rev-vdW-DF2 gives SiHCl3* → SiHCl2* + Cl* on Si-terminated CoSi2(111) with 9.0 Cl nm⁻² preadsorbed (simulation cell of 1.12 nm² in the surface plane) (remark: this method missed its lab check on clean surfaces' barriers; the surface itself rearranges; the barrier may be too high, as the path starts above the reactants' lowest state; the saddle has no imaginary mode on a rigid slab; may include a further rebuilding of the surface; the saddle is mainly another motion than the bond's breaking) an activation barrier from the adsorbed reactant of 3.57 eV.
r2SCAN+rVV10//rev-vdW-DF2 gives the reaction Ru(chd)* → Ru(cyclo[CH2CHCHCHCHCH])* + H* on Ru(10-15) precovered with 13.3 O per nm² (1.35 nm² cell, chd: 1,3-cyclohexadiene) (remark: the same calculation in rev-vdW-DF2 missed its lab check on clean surfaces' barriers; the layer rearranges into a higher form than its reference, and a lower one may exist; the barrier may be too high, as the path starts above the reactants' lowest state; the search may have missed a lower arrangement of the layer; the barrier may be too low, as DFT didn't follow the whole path) an activation barrier from the adsorbed reactant of 0.78 eV and a reverse activation barrier from the separately adsorbed products of 0.22 eV.
r2SCAN+rVV10//rev-vdW-DF2 predicts that the reaction Ti(N(CH3)2)3(Cp)* → Ti(N(CH3)2)3* + (Cp)* on Si-terminated C54-TiSi2(111) precovered with 2.8 (Cp) per nm² (simulation cell of 1.82 nm² in the surface plane) (remark: the same calculation in rev-vdW-DF2 missed its lab check on clean surfaces' barriers) has an activation barrier from the adsorbed reactant of 2.82 eV and an energy of the transition state relative to the gas-phase reactant of 2.06 eV.
rev-vdW-DF2 gives the reaction H2* → 2 H* on Ni-terminated δ-Ni2Si(100) (axes b < a < c) precovered with 2.9 PF3 per nm² (simulation cell of 1.05 nm² in the surface plane) (remark: this method missed its lab check on clean surfaces' barriers) an activation barrier from the adsorbed reactant of 0.40 eV, a reverse activation barrier from the separately adsorbed products of 0.43 eV, an energy of the transition state relative to the gas-phase reactant of -0.21 eV and an energy of the transition state less that on the clean surface, both relative to the gas of -0.07 eV.
rev-vdW-DF2 gives the reaction cyclo[C(CH3)CH2CH2CHCH]* → MeCpH* + H* on Ir(100) (MeCpH: 1-methylcyclopentadiene) (remark: this method missed its lab check) an activation barrier from the adsorbed reactant of 0.09 eV.
RPBE//rev-vdW-DF2 gives the bond scission of adsorbed CH3NCCH2 that gives CH3N* and CH2C* on the Al-terminated (10-11) surface of Ni2Al3 (remark: the barrier may be far too high, as the path may not begin at the reactant's lowest pose) an activation barrier from the adsorbed reactant of 1.72 eV and an energy of the transition state relative to the gas-phase reactant of -0.60 eV.
optB88-vdW//rev-vdW-DF2 predicts that the elementary step MoO2I2* → MoOI2* + O* on CO-covered Mo(321) with 7.2 preadsorbed CO per nm² (simulation cell of 1.11 nm² in the surface plane) (remark: the same calculation in rev-vdW-DF2 missed its lab check on clean surfaces' barriers; the layer rearranges into a higher form than its reference, and a lower one may exist; it may split as it lands; the saddle has no imaginary mode on a rigid slab; the surface itself rearranges) has an activation barrier from the adsorbed reactant of 0.28 eV.
rev-vdW-DF2 gives the reaction CH3N(CH2)CH3* → CH3N(CH2)CH2* + H* on Al-terminated NiAl(100) (remark: this method missed its lab check) an activation barrier from the adsorbed reactant of 1.08 eV.
rev-vdW-DF2 predicts that the reaction ZrCp2Cl2* → ZrCp2Cl* + Cl* on Si-terminated ZrSi2(021) (axes c < a < b) (remark: this method missed its lab check; DFT didn't follow the whole path) has an activation barrier from the adsorbed reactant of 0.30 eV and an energy of the transition state relative to the gas-phase reactant of -0.79 eV.
r2SCAN+rVV10//rev-vdW-DF2 gives the elementary step AlCl2* → AlCl* + Cl* on the Al/Cu-terminated η2-CuAl(001) surface, with cell axes ordered b < c < a (remark: the same calculation in rev-vdW-DF2 missed its lab check) an activation barrier from the adsorbed reactant of 0.71 eV.
rev-vdW-DF2 predicts that the reaction AlH(CH3)2* → Al(CH3)2* + H* on Al-terminated RuAl(100) precovered with 2.5 (EtCp) per nm² (simulation cell of 1.61 nm² in the surface plane) (remark: this method missed its lab check on clean surfaces' barriers; the layer rearranges into a higher form than its reference, and a lower one may exist; the search may have missed a lower arrangement of the layer) has an activation barrier from the adsorbed reactant of 1.45 eV and an energy of the transition state relative to the gas-phase reactant of 0.22 eV.
r2SCAN+rVV10//rev-vdW-DF2 predicts that the reaction Sc(cyclo[CCHCHCHCH])* → Sc* + cyclo[CCHCHCHCH]* on Sc/Si-terminated ScSi(010) (axes c < a < b) (remark: the same calculation in rev-vdW-DF2 missed its lab check; the saddle has no imaginary mode on a rigid slab; DFT didn't follow the whole path) has an activation barrier from the adsorbed reactant of 2.02 eV.
rev-vdW-DF2 predicts that the Si2Cl6* → SiCl2SiCl3* + Cl* step on Si-terminated t-MoSi2(112) at a C6H6 precoverage of 1.8 nm⁻² (simulation cell of 1.65 nm² in the surface plane) (remark: this method missed its lab check on clean surfaces' barriers) has an activation barrier from the adsorbed reactant of 0.63 eV and an energy of the transition state relative to the gas-phase reactant of -0.11 eV.
RPBE//rev-vdW-DF2 gives O abstraction from adsorbed cyclo[CH(O)CHCHCHCH] by the Rh(100) surface to form Cp(ads) and O(ads) an activation barrier from the adsorbed reactant of 0.75 eV.
optB88-vdW//rev-vdW-DF2 predicts that cleavage of SiH4* into SiH3* and H* on NiSi(111) with Ni/Si termination and 1.9 preadsorbed EtCp per nm² (simulation cell of 1.54 nm² in the surface plane) (remark: the same calculation in rev-vdW-DF2 missed its lab check on clean surfaces' barriers; an adsorbed state may be short-lived; the saddle has no imaginary mode on a rigid slab) has an activation barrier from the adsorbed reactant of 0.30 eV.
rev-vdW-DF2 gives the reaction Al(dmap)(CH3)2* → Al(dmap)(CH3)* + CH3* on Al-terminated θ-CuAl2(001) precovered with 3.3 dmap per nm² (1.83 nm² cell, dmap: 1-dimethylamino-2-propoxide) (remark: this method missed its lab check on clean surfaces' barriers; the surface itself rearranges; the layer rearranges into a higher form than its reference, and a lower one may exist) an activation barrier from the adsorbed reactant of 2.28 eV, a reverse activation barrier from the separately adsorbed products of 0.95 eV and an energy of the transition state relative to the gas-phase reactant of 1.70 eV.
optB88-vdW//rev-vdW-DF2 gives the reaction AlCpCl* → Al(Cp)* + Cl* on Al-terminated D023-ZrAl3(110) (remark: the same calculation in rev-vdW-DF2 missed its lab check) an activation barrier from the adsorbed reactant of 0.14 eV.
optB88-vdW//rev-vdW-DF2 gives the reaction SiH3CH3* → CH3* + SiH3* on Si-terminated IrSi(011) (axes b < a < c) precovered with 8.9 CH3 per nm² (simulation cell of 1.57 nm² in the surface plane) (remark: the same calculation in rev-vdW-DF2 missed its lab check on clean surfaces' barriers; the layer rearranges into a lower form than its reference; the layer has a lower arrangement that the search missed; the barrier may be too high, as the path starts above the reactants' lowest state; counts from the reactant's rearranged layer; the top may be too high, as its layer is in a higher form than the reactant's; the barrier may be too low, as DFT didn't follow the whole path) an activation barrier from the adsorbed reactant of 3.01 eV.
RPBE//rev-vdW-DF2 predicts that the reaction ScCp2Cl* → ScCp2* + Cl* on Al/Sc-terminated Al3Sc(111) precovered with 10.3 Sc per nm² (simulation cell of 2.03 nm² in the surface plane) (remark: the program warned about an electronic state; an adsorbed state may be short-lived; it may split as it lands) has an activation barrier from the adsorbed reactant of 0.12 eV.
rev-vdW-DF2 predicts that Pt(CO)* → Pt* + CO* on the Pt(111) surface (remark: this method missed its lab check) has an activation barrier from the adsorbed reactant of 0.58 eV.
rev-vdW-DF2 predicts that the splitting of surface-bound SiCl2CH3 into surface-bound CH3 and SiCl2 on the Si-terminated (210) face of HfSi (b shortest, a longest) (remark: this method missed its lab check) has an activation barrier from the adsorbed reactant of 1.35 eV.
rev-vdW-DF2 gives the splitting of surface-bound SiH3N(CH3)2 into adsorbed SiH2N(CH3)2 and one hydrogen adatom on the silicon-terminated (112) face of tetragonal WSi2 precovered with 6.4 bromine atoms per square nanometer (simulation cell of 1.24 nm² in the surface plane) (remark: this method missed its lab check on clean surfaces' barriers; the surface itself rearranges; the layer has a lower arrangement that the search missed; the layer rearranges into a higher form than its reference, and a lower one may exist; DFT didn't follow the whole path) an activation barrier from the adsorbed reactant of 1.00 eV.